{"formula": "monoclinic HBiSe2O6", "sg": "Cc", "xc": "r2SCAN+D3(BJ)", "calculated energy band gap [eV]": 4.09}
{"formula": "monoclinic CdZn4Te5", "sg": "Cm", "case": "neutral Te-site vacancy (VTe) (site 2 of 5), 30-atom supercell", "xc": "GW (G0W0 from PBEsol)", "calculated widest band gap in the vicinity of the Fermi level [eV]": 2.223, "calculated energy of the lowest unoccupied state relative to the highest occupied state [eV]": 2.223}